Relaxed structures from a DFT study of these cases:
- H2O adsorbed on a full inhibitor layer of octylphosphonic acid (bound by OctPO3H2 + OH* → PC8H18O3* + H2O; 4.1 per nm²) on amorphous SiO2 with 4.1 OH per nm²
- the reaction C8H18O3P* + H2O → OctPO3H2 + OH* at a full inhibitor layer of octylphosphonic acid (bound by OctPO3H2 + OH* → PC8H18O3* + H2O; 4.1 per nm²) on amorphous SiO2 with 4.1 OH per nm²

They can include metastable forms and reference structures, such as a clean host or a free molecule. Learned potentials proposed many of the starting structures, and made any amorphous part.

A slab (C48H116O73P6Si29), relaxed in r2SCAN+rVV10 with the first 34 atoms held:
272
Lattice="12.0481 0 0 -0.1842 12.0409 0 0 0 37.5" pbc="T T F"
H 6.495 8.504 6
H 1.397 2.37 6.221
H 5.891 4.253 6.189
H 11.44 11.547 6.236
O 0.269 11.591 6.618
O 0.771 2.226 6.933
O 8.161 3.645 7.092
H 10.633 4.226 7.212
Si 6.606 3.958 7.436
Si 6.571 8.685 7.449
Si 0.771 0.764 7.654
O 7.192 10.182 7.743
H 2.94 4.14 7.884
Si 9.444 3.98 8.027
O 5.941 2.668 8.148
O 7.549 7.546 8.092
O 5.076 8.57 8.086
O 2.237 0.405 8.21
O 6.488 5.182 8.481
O 9.145 0.083 8.704
O 11.695 0.874 8.784
O 9.067 5.368 8.81
O 3.884 10.753 8.875
O 9.703 2.679 8.951
Si 7.654 6.183 8.968
Si 7.948 10.878 9.001
Si 3.326 0.06 9.347
Si 10.2 1.178 9.301
Si 4.285 9.267 9.312
O 8.806 9.659 9.647
O 2.968 8.441 9.835
O 6.863 11.426 10.101
O 5.329 9.28 10.562
O 2.308 11.819 10.685
Si 2.996 4.298 9.334
O 2.925 5.888 9.493
O 4.467 1.175 9.666
Si 5.358 2.529 9.68
O 4.385 3.772 9.976
O 1.809 3.552 10.152
O 7.356 6.43 10.552
Si 2.823 7.032 10.603
O 10.301 1.074 10.904
O 6.483 2.636 10.889
Si 9.226 9.454 11.201
O 1.403 6.838 11.368
O 10.737 9.946 11.421
O 11.723 3.251 11.53
O 4.138 7.016 11.565
O 9.021 3.164 11.74
Si 1.294 3.308 11.672
O 9.007 7.966 11.74
Si 7.118 11.441 11.688
Si 10.439 2.357 11.89
Si 4.952 8.395 11.902
Si 7.603 2.431 12.049
Si 7.66 7.084 12.021
Si 2.001 0.292 12.131
O 7.846 0.844 12.146
O 8.268 10.409 12.076
O 1.954 1.92 12.233
O 0.312 11.815 12.306
O 6.396 8.027 12.484
O 1.665 4.576 12.631
O 5.824 11.096 12.591
Si 11.475 10.543 12.72
Si 1.148 6.114 12.811
O 3.898 9.21 12.837
O 7.907 6.109 13.248
O 0.34 9.328 13.254
O 2.718 11.602 13.271
O 10.666 1.822 13.383
O 11.676 6.111 13.406
O 7.378 2.784 13.668
O 1.916 7.137 13.834
O 10.41 11.163 13.796
Si 3.307 10.239 13.936
Si 5.896 11.177 14.215
H 8.304 4.009 14.286
Si 10.432 0.615 14.413
Si 1.126 8.471 14.387
O 6.269 0.679 14.529
O 4.129 4.672 14.708
O 7.181 10.298 14.692
Si 7.499 1.636 14.856
O 8.826 4.59 14.884
Si 11.131 6.608 14.879
O 9.602 6.981 14.893
O 2.263 9.486 14.924
O 4.545 10.653 14.885
O 8.923 0.869 14.97
H 3.225 4.459 15.044
Si 8.04 6.26 14.953
O 6.41 5.513 15.089
O 7.296 7.857 15.168
O -0.006 7.884 15.379
O 11.601 0.818 15.534
H 9.837 9.399 15.629
H 4.565 7.636 15.67
O 1.594 4.151 15.773
H 8.986 4.164 15.789
P 5.076 5.299 15.795
P 7.495 9.222 15.786
O 11.432 5.454 16.012
H 3.24 6.672 16.298
O 7.192 2.194 16.363
C 4.322 6.832 16.37
C 9.1 9.627 16.396
H 9.078 10.718 16.502
P 0.494 4.557 16.673
H 2.364 0.118 16.824
O 8.163 6.159 16.767
O 11.778 10.659 16.812
P 12.044 0.081 16.877
O 6.451 9.41 16.916
H 4.843 2.852 17.019
O 5.179 4.366 16.995
H 1.742 1.74 17.129
O 4.84 1.844 17.135
H 6.303 10.392 17.128
O 11.663 3.366 17.229
O 6.248 11.91 17.16
H 10.675 3.637 17.282
O 9.212 3.94 17.309
C 1.61 0.685 17.379
P 6.291 1.332 17.383
H 3.835 9.153 17.551
H 10.514 8.739 17.703
C 9.451 8.975 17.744
C 4.724 7.198 17.801
H 5.798 7.384 17.831
O 11.017 0.684 17.938
H 11.073 1.655 17.93
H 6.324 4.602 17.929
P 8.456 5.136 17.87
H 1.487 6.383 17.861
H 8.905 8.04 17.855
H 3.043 4.483 18.131
C 1.098 5.398 18.141
C 3.969 8.412 18.347
H 4.545 6.337 18.448
O 7.117 4.749 18.568
H 2.958 8.101 18.643
H 9.64 10.86 18.717
H 8.596 0.562 18.764
C 2.184 4.543 18.805
H 0.255 5.562 18.82
H 10.239 6.406 18.755
C 1.732 0.422 18.895
H 1.821 3.515 18.923
C 9.168 9.897 18.926
C 6.793 1.718 19.043
H 8.864 2.276 18.981
H 8.089 10.082 19.001
H 3.625 11.909 19.004
H 1.201 11.445 19.108
H 3.519 1.576 19.22
C 9.393 5.873 19.199
H 5.495 9.699 19.152
C 8.265 1.433 19.333
H 6.512 2.734 19.318
H 1.043 1.089 19.427
C 3.128 0.587 19.475
C 4.67 9.087 19.531
H 6.161 1.036 19.621
H 10.519 4.112 19.727
H 8.757 6.625 19.674
H 11.437 8.247 19.679
H 11.696 9.97 19.716
H 4.758 4.769 19.941
H 3.974 9.784 20.013
H 2.786 6.143 20.125
H 5.913 7.42 20.113
C 9.878 4.849 20.225
C 2.646 5.057 20.165
C 11.208 9.15 20.258
C 9.702 9.399 20.269
H 3.895 3.321 20.404
H 10.447 0.269 20.55
H 9.028 4.292 20.635
C 3.955 4.4 20.59
C 5.241 8.146 20.587
H 9.176 8.493 20.594
C 8.511 1.184 20.814
H 10.507 1.976 20.925
H 1.867 4.875 20.916
H 11.421 6.174 20.92
H 1.765 9.336 20.878
C 3.139 0.403 20.991
H 4.436 7.558 21.046
H 9.476 10.158 21.029
H 7.972 0.277 21.12
H 1.364 7.657 21.144
H 4.993 11.777 21.123
C 9.984 1.043 21.173
H 6.743 9.562 21.187
H 2.507 11.473 21.249
H 4.97 1.466 21.34
H 8.075 2.003 21.402
C 10.659 5.512 21.352
H 2.492 1.161 21.454
C 4.534 0.492 21.593
C 1.262 8.659 21.579
C 11.83 9.022 21.642
H 11.976 3.851 21.674
H 6.422 5.048 21.733
C 6.016 8.891 21.667
H 6.064 3.343 21.888
H 9.991 6.164 21.929
C 4.343 4.629 22.046
H 7.419 7.313 22.048
H 11.293 8.268 22.232
H 5.335 9.54 22.234
H 11.708 9.969 22.183
C 5.815 4.33 22.3
C 11.345 4.519 22.277
H 4.132 5.668 22.331
H 0.184 0.039 22.408
C 10.2 0.718 22.644
C 6.754 7.968 22.627
H 3.718 4.004 22.698
H 10.598 3.874 22.758
H 0.86 5.879 22.837
H 0.039 1.711 22.9
H 3.009 8.423 22.859
C 1.957 8.71 22.932
H 9.567 11.781 22.868
C 4.591 0.319 23.103
C 11.663 0.713 23.061
H 6.032 7.305 23.117
H 8.315 9.357 23.203
H 6.44 11.668 23.177
H 6.454 1.36 23.349
H 9.653 1.443 23.263
C 0.158 5.197 23.334
H 1.915 9.719 23.35
H 3.966 11.393 23.381
H 8.082 3.297 23.526
H 1.504 3.543 23.512
H 8.249 5.052 23.471
C 6.011 0.403 23.65
H 3.968 1.085 23.583
H 1.476 8.04 23.649
C 7.564 8.717 23.676
C 6.214 4.37 23.769
C 7.718 4.231 23.963
H 11.569 5.824 23.968
C 0.949 4.211 24.184
H 5.87 5.31 24.216
H 5.691 3.57 24.306
H 8.086 8.033 24.348
H 6.921 9.358 24.285
H 1.716 11.783 24.326
C 11.865 0.307 24.515
H 2.636 5.481 24.579
H 0.255 3.569 24.743
H 11.299 11.33 24.659
H 1.657 1.398 24.868
C 1.272 0.378 24.954
H 7.998 4.235 25.018
C 6.076 0.261 25.163
H 11.253 0.953 25.155
C 1.931 4.867 25.152
H 7.104 0.314 25.528
H 5.472 11.346 25.485
H 2.529 4.087 25.634
H 5.504 1.052 25.656
H 0.733 6.572 25.788
H 1.402 0.057 25.989
C 1.26 5.72 26.222
H 0.532 5.134 26.789
H 1.992 6.115 26.928

A slab (C48H116O73P6Si29), relaxed in r2SCAN+rVV10 with the first 34 atoms held:
272
Lattice="12.0481 0 0 -0.1842 12.0409 0 0 0 37.5" pbc="T T F"
H 6.495 8.504 6
H 1.397 2.37 6.221
H 5.891 4.253 6.189
H 11.44 11.547 6.236
O 0.269 11.591 6.618
O 0.771 2.226 6.933
O 8.161 3.645 7.092
H 10.633 4.226 7.212
Si 6.606 3.958 7.436
Si 6.571 8.685 7.449
Si 0.771 0.764 7.654
O 7.192 10.182 7.743
H 2.94 4.14 7.884
Si 9.444 3.98 8.027
O 5.941 2.668 8.148
O 7.549 7.546 8.092
O 5.076 8.57 8.086
O 2.237 0.405 8.21
O 6.488 5.182 8.481
O 9.145 0.083 8.704
O 11.695 0.874 8.784
O 9.067 5.368 8.81
O 3.884 10.753 8.875
O 9.703 2.679 8.951
Si 7.654 6.183 8.968
Si 7.948 10.878 9.001
Si 3.326 0.06 9.347
Si 10.2 1.178 9.301
Si 4.285 9.267 9.312
O 8.806 9.659 9.647
O 2.968 8.441 9.835
O 6.863 11.426 10.101
O 5.329 9.28 10.562
O 2.308 11.819 10.685
Si 2.996 4.298 9.334
O 2.926 5.888 9.493
O 4.467 1.175 9.666
Si 5.358 2.529 9.68
O 4.385 3.772 9.976
O 1.809 3.552 10.151
O 7.356 6.43 10.552
Si 2.823 7.032 10.602
O 10.301 1.076 10.904
O 6.481 2.635 10.891
Si 9.225 9.454 11.201
O 1.402 6.838 11.366
O 10.736 9.947 11.421
O 11.722 3.253 11.527
O 4.137 7.016 11.566
O 9.018 3.166 11.74
Si 1.293 3.308 11.67
O 9.007 7.966 11.741
Si 7.117 11.442 11.688
Si 10.437 2.361 11.887
Si 4.952 8.395 11.902
Si 7.661 7.083 12.021
Si 2.001 0.293 12.13
O 7.847 0.844 12.147
Si 7.602 2.431 12.051
O 8.265 10.408 12.076
O 1.952 1.921 12.232
O 0.311 11.816 12.304
O 6.396 8.025 12.485
O 1.665 4.576 12.63
O 5.821 11.102 12.591
Si 11.474 10.545 12.719
Si 1.148 6.114 12.81
O 3.9 9.211 12.837
O 7.911 6.107 13.248
O 0.337 9.329 13.256
O 2.716 11.602 13.271
O 10.663 1.827 13.381
O 11.676 6.111 13.405
O 7.378 2.782 13.672
O 1.915 7.138 13.832
O 10.408 11.167 13.793
Si 3.306 10.24 13.935
Si 5.894 11.178 14.215
H 8.307 4.004 14.287
Si 10.431 0.618 14.409
Si 1.125 8.472 14.387
O 6.271 0.678 14.537
O 4.132 4.67 14.711
O 7.177 10.294 14.685
Si 7.5 1.636 14.862
O 8.831 4.586 14.883
Si 11.134 6.606 14.88
O 9.604 6.976 14.897
O 2.262 9.486 14.923
O 4.544 10.655 14.886
O 8.925 0.87 14.972
H 3.228 4.458 15.048
Si 8.042 6.256 14.954
O 6.414 5.508 15.087
O 7.298 7.853 15.168
O -0.005 7.883 15.379
O 11.604 0.824 15.526
H 9.838 9.396 15.606
H 4.571 7.632 15.668
O 1.601 4.149 15.771
H 8.994 4.161 15.789
P 5.081 5.296 15.796
P 7.498 9.22 15.778
O 11.438 5.45 16.011
H 3.248 6.671 16.303
O 7.197 2.192 16.372
C 4.331 6.83 16.372
C 9.106 9.627 16.377
H 9.086 10.717 16.482
P 0.503 4.558 16.673
H 2.365 0.12 16.845
O 8.163 6.151 16.767
O 11.791 10.665 16.801
P -0.001 0.088 16.869
O 6.46 9.41 16.914
H 4.849 2.847 17.024
O 5.187 4.363 16.996
H 1.744 1.752 17.097
O 4.847 1.839 17.142
H 6.315 10.392 17.128
O 11.675 3.367 17.234
O 6.26 11.908 17.17
H 10.687 3.637 17.286
O 9.223 3.937 17.31
C 1.607 0.704 17.375
P 6.298 1.329 17.393
H 3.845 9.155 17.545
H 10.529 8.752 17.682
C 9.462 8.975 17.722
C 4.736 7.201 17.8
H 5.811 7.389 17.827
H 8.928 8.034 17.83
O 11.009 0.679 17.926
H 11.061 1.65 17.927
H 6.332 4.594 17.932
P 8.463 5.13 17.871
H 1.493 6.39 17.855
H 3.06 4.498 18.119
C 1.111 5.403 18.137
C 3.981 8.418 18.343
H 4.559 6.343 18.451
O 7.126 4.737 18.571
H 2.971 8.106 18.641
H 10.242 6.41 18.744
H 9.621 10.863 18.693
H 8.602 0.571 18.788
C 2.204 4.553 18.796
H 0.27 5.564 18.819
C 1.711 0.484 18.898
H 1.845 3.522 18.914
C 9.168 9.892 18.905
H 8.856 2.286 19.002
H 8.087 10.058 18.987
H 3.588 11.922 19.038
C 6.79 1.713 19.059
H 5.505 9.711 19.144
H 1.152 11.523 19.14
H 3.523 1.601 19.21
C 9.399 5.878 19.194
H 6.499 2.726 19.336
H 1.035 1.183 19.404
C 8.264 1.44 19.355
C 3.106 0.629 19.485
C 4.681 9.098 19.525
H 6.16 1.022 19.631
H 11.702 9.972 19.638
H 10.533 4.128 19.744
H 8.761 6.633 19.661
H 11.455 8.248 19.656
H 4.781 4.789 19.934
H 3.982 9.796 20.003
H 2.8 6.153 20.118
H 5.926 7.437 20.115
C 9.894 4.872 20.235
C 2.666 5.066 20.156
C 11.229 9.166 20.213
C 9.722 9.406 20.243
H 3.924 3.336 20.392
H 10.457 0.311 20.513
C 3.978 4.415 20.58
C 5.25 8.163 20.585
H 9.206 8.499 20.581
H 9.048 4.32 20.661
C 8.519 1.193 20.837
H 1.793 9.419 20.807
H 10.507 2.006 20.939
H 1.889 4.878 20.908
H 11.436 6.217 20.885
C 3.094 0.48 21.004
H 4.445 7.574 21.044
H 9.502 10.168 21.001
H 7.989 0.282 21.147
H 1.427 7.738 21.112
C 9.999 1.06 21.169
H 6.753 9.577 21.186
H 4.928 11.802 21.181
C 10.681 5.563 21.34
H 2.431 11.571 21.278
H 2.464 1.268 21.44
H 4.949 1.498 21.366
H 8.084 2.01 21.43
C 1.307 8.748 21.525
C 4.481 0.542 21.627
C 11.871 9.086 21.59
H -0.049 3.909 21.705
H 6.445 5.052 21.74
C 6.02 8.913 21.666
H 6.078 3.35 21.898
H 10.014 6.228 21.904
C 4.361 4.642 22.037
H 7.407 7.327 22.071
H 11.738 10.047 22.102
H 0.248 0.179 22.168
H 11.352 8.341 22.209
H 5.337 9.57 22.221
C 5.83 4.339 22.304
C 11.382 4.604 22.291
H 4.153 5.683 22.32
C 10.262 0.688 22.622
C 6.746 7.995 22.64
H 3.729 4.022 22.686
H 10.645 3.983 22.815
H 0.912 5.983 22.75
H 3.063 8.581 22.806
H 9.658 11.734 22.823
C 2.004 8.845 22.875
C 11.748 0.694 22.966
H 0.064 1.729 22.959
C 4.505 0.389 23.141
H 6.016 7.345 23.135
H 8.313 9.382 23.202
H 6.341 11.708 23.247
H 9.721 1.38 23.28
C 0.216 5.333 23.296
H 1.937 9.861 23.273
H 6.38 1.403 23.406
H 3.857 11.475 23.423
H 8.263 5.029 23.492
H 3.888 1.174 23.599
H 8.07 3.277 23.568
H 1.555 3.681 23.557
H 1.541 8.176 23.606
C 5.918 0.455 23.708
C 7.56 8.75 23.682
C 6.215 4.382 23.776
H 11.64 5.998 23.903
C 7.714 4.222 23.989
C 1.018 4.397 24.191
H 5.879 5.329 24.214
C 0.041 0.045 24.305
H 5.674 3.593 24.313
H 6.921 9.4 24.285
H 11.638 11.024 24.266
H 8.079 8.07 24.36
H 1.126 0.082 24.451
H 2.712 5.69 24.474
H 0.332 3.802 24.805
H 7.982 4.237 25.047
C 2.019 5.112 25.096
C 5.965 0.321 25.223
H 10.31 0.588 25.433
C 11.394 0.694 25.496
H 11.619 1.763 25.546
H 5.345 11.413 25.546
H 6.989 0.363 25.599
H 2.627 4.364 25.614
H 0.831 6.853 25.65
H 5.399 1.123 25.705
C 1.368 6.03 26.124
H 11.715 0.242 26.436
H 0.652 5.481 26.74
H 2.114 6.469 26.79

A slab (C48H114O72P6Si29), relaxed in r2SCAN+rVV10 with the first 34 atoms held:
269
Lattice="12.0481 0 0 -0.1842 12.0409 0 0 0 37.5" pbc="T T F"
H 6.495 8.504 6
H 1.397 2.37 6.221
H 5.891 4.253 6.189
H 11.44 11.547 6.236
O 0.269 11.591 6.618
O 0.771 2.226 6.933
O 8.161 3.645 7.092
H 10.633 4.226 7.212
Si 6.606 3.958 7.436
Si 6.571 8.685 7.449
Si 0.771 0.764 7.654
O 7.192 10.182 7.743
H 2.94 4.14 7.884
Si 9.444 3.98 8.027
O 5.941 2.668 8.148
O 7.549 7.546 8.092
O 5.076 8.57 8.086
O 2.237 0.405 8.21
O 6.488 5.182 8.481
O 9.145 0.083 8.704
O 11.695 0.874 8.784
O 9.067 5.368 8.81
O 3.884 10.753 8.875
O 9.703 2.679 8.951
Si 7.654 6.183 8.968
Si 7.948 10.878 9.001
Si 3.326 0.06 9.347
Si 10.2 1.178 9.301
Si 4.285 9.267 9.312
O 8.806 9.659 9.647
O 2.968 8.441 9.835
O 6.863 11.426 10.101
O 5.329 9.28 10.562
O 2.308 11.819 10.685
Si 2.988 4.296 9.331
O 2.925 5.887 9.492
O 4.469 1.173 9.667
Si 5.359 2.532 9.686
O 4.373 3.767 9.975
O 1.788 3.555 10.135
O 7.351 6.425 10.548
Si 2.822 7.032 10.598
O 10.286 1.072 10.905
O 6.471 2.654 10.901
Si 9.22 9.473 11.203
O 1.392 6.858 11.346
O 10.724 9.978 11.422
O 11.706 3.237 11.527
O 4.137 7.015 11.562
O 9.006 3.172 11.737
Si 1.274 3.315 11.655
O 9.001 7.979 11.741
Si 7.115 11.464 11.689
Si 10.413 2.357 11.894
Si 4.952 8.392 11.904
Si 7.668 7.079 11.998
Si 1.995 0.311 12.123
Si 7.581 2.466 12.086
O 8.261 10.423 12.08
O 7.826 0.868 12.151
O 1.96 1.94 12.221
O 0.295 11.862 12.299
O 6.396 7.993 12.504
O 1.625 4.6 12.597
O 5.827 11.078 12.59
Si 11.455 10.595 12.717
Si 1.114 6.137 12.786
O 3.897 9.206 12.838
O 7.957 6.069 13.212
O 0.333 9.382 13.234
O 11.626 6.167 13.347
O 2.705 11.606 13.26
O 10.634 1.833 13.395
O 7.343 2.829 13.684
O 1.873 7.167 13.808
O 10.389 11.197 13.803
Si 3.293 10.244 13.925
Si 5.881 11.185 14.211
Si 10.364 0.643 14.433
Si 1.097 8.502 14.359
O 6.255 0.685 14.502
O 4.056 4.871 14.513
O 7.149 10.269 14.711
H 3.13 4.695 14.836
Si 7.941 6.378 14.849
Si 11.07 6.67 14.812
O 9.534 7.045 14.809
Si 7.448 1.694 14.858
O 6.305 5.736 14.915
O 2.242 9.498 14.914
O 4.532 10.65 14.875
O 8.855 0.887 14.985
O -0.066 7.936 15.332
O 7.298 7.857 15.425
O 1.641 4.549 15.497
O 11.484 0.833 15.601
P 4.994 5.427 15.631
H 4.443 7.747 15.635
H 9.799 9.475 15.641
O 11.35 5.503 15.937
P 7.473 9.3 15.887
O 8.413 5.322 16.066
H 3.161 6.74 16.275
C 4.242 6.913 16.315
O 7.039 2.153 16.381
C 9.093 9.667 16.447
P 0.552 4.699 16.485
H 9.107 10.745 16.637
O 5.164 4.419 16.757
H 4.695 2.926 16.868
O 11.946 3.365 16.943
P 11.835 0.158 16.999
H 10.919 3.393 16.962
O 6.444 9.524 17.006
O 11.635 10.73 16.991
H 2.118 0.092 17.11
O 4.634 1.934 17.055
O 9.45 3.307 17.113
H 6.194 10.521 17.145
O 5.911 11.915 17.114
H 1.582 1.772 17.207
P 6.048 1.342 17.342
P 8.668 4.562 17.391
H 6.443 4.391 17.499
H 3.78 9.199 17.531
C 1.378 0.763 17.557
H 10.282 1.578 17.667
C 4.683 7.249 17.742
H 8.954 7.922 17.727
H 10.526 8.714 17.684
C 9.452 8.895 17.725
H 1.456 6.501 17.784
H 5.756 7.452 17.753
O 10.704 0.749 17.955
H 3.119 4.67 17.964
C 1.121 5.481 17.998
O 7.289 4.373 18.084
H 10.361 6.077 18.201
C 3.918 8.447 18.315
H 4.532 6.374 18.377
C 2.244 4.639 18.617
C 9.522 5.534 18.64
H 2.909 8.118 18.596
H 1.932 3.589 18.656
H 0.277 5.554 18.687
H 8.204 0.346 18.838
H 9.508 10.686 18.868
C 6.5 1.659 19.034
H 8.603 2.045 18.958
H 8.814 6.272 19.024
C 9.101 9.677 18.988
C 1.429 0.663 19.091
H 8.013 9.779 19.07
H 5.409 9.751 19.163
H 3.235 11.911 19.227
H 3.345 1.613 19.308
H 6.283 2.689 19.316
C 7.942 1.274 19.354
H 10.707 3.886 19.371
H 0.766 11.773 19.417
H 0.83 1.475 19.523
C 4.59 9.118 19.518
H 5.805 1.009 19.576
H 11.522 8.193 19.626
C 2.843 0.702 19.652
C 9.986 4.607 19.773
H 11.592 9.921 19.831
H 4.77 4.879 19.873
C 2.638 5.083 20.022
H 3.869 9.797 19.99
H 9.136 4.018 20.136
H 2.735 6.175 20.053
H 5.867 7.486 20.124
H 3.942 3.384 20.237
C 11.188 9.007 20.282
C 9.664 9.091 20.281
C 3.953 4.455 20.47
H 9.233 8.103 20.482
H 10.045 0.032 20.609
H 11.386 6.039 20.577
C 5.151 8.182 20.58
H 1.839 4.825 20.728
C 8.186 1.099 20.845
H 10.234 1.748 20.854
C 10.619 5.346 20.945
H 4.349 7.562 21.002
H 1.508 7.749 21.045
H 1.69 9.488 21.026
H 9.345 9.731 21.114
H 7.588 0.257 21.217
C 2.878 0.627 21.175
C 9.653 0.878 21.184
H 6.604 9.614 21.26
H 4.68 11.851 21.271
H 4.797 1.554 21.442
H 7.823 1.986 21.383
H 11.93 3.711 21.4
H 9.868 5.968 21.446
H 2.168 11.763 21.509
H 2.316 1.471 21.598
C 1.267 8.659 21.608
C 4.294 0.626 21.736
H 6.347 5.105 21.742
C 11.8 8.816 21.664
C 5.853 8.942 21.699
H 6.017 3.39 21.855
C 11.256 4.388 21.944
C 4.265 4.637 21.951
H 7.252 7.394 22.198
H 11.359 7.94 22.155
H 5.13 9.592 22.212
C 5.73 4.366 22.269
H 4.012 5.659 22.264
H 11.543 9.676 22.296
H 10.483 3.747 22.387
H 11.684 11.867 22.423
H 3.625 3.972 22.546
H 0.719 5.772 22.585
C 9.889 0.641 22.668
C 6.53 8.036 22.718
H 11.837 1.536 22.788
H 3.007 8.474 22.905
C 11.363 0.58 23.04
C -0.008 5.089 23.044
C 1.924 8.606 22.98
H 9.208 11.75 22.972
C 4.382 0.486 23.249
H 9.406 1.438 23.249
H 5.782 7.362 23.151
H 1.334 3.445 23.319
H 6.187 11.719 23.294
H 6.309 1.421 23.414
H 8.005 9.464 23.413
H 8.111 5.072 23.55
H 1.738 9.528 23.537
H 7.94 3.318 23.584
H 11.361 5.716 23.631
H 1.528 7.779 23.576
H 3.712 11.594 23.562
H 3.814 1.296 23.726
C 5.818 0.503 23.757
C 6.064 4.391 23.754
C 7.235 8.805 23.826
C 0.734 4.114 23.95
C 7.558 4.249 24.012
H 5.699 5.326 24.194
H 5.518 3.585 24.26
H 1.416 11.66 24.29
H 2.389 5.392 24.448
H 6.531 9.43 24.381
C 11.596 0.273 24.514
H 0.008 3.472 24.467
H 7.719 8.135 24.539
H 1.436 1.313 24.731
H 10.994 11.327 24.745
C 1.019 0.316 24.898
C 1.647 4.78 24.975
H 11.033 0.99 25.123
H 7.792 4.245 25.078
C 5.918 0.403 25.272
H 2.214 4.005 25.502
H 0.407 6.487 25.519
H 6.957 0.401 25.607
H 5.263 11.527 25.636
H 5.412 1.243 25.754
H 1.177 0.058 25.947
C 0.904 5.638 25.992
H 0.138 5.053 26.508
H 1.584 6.037 26.746
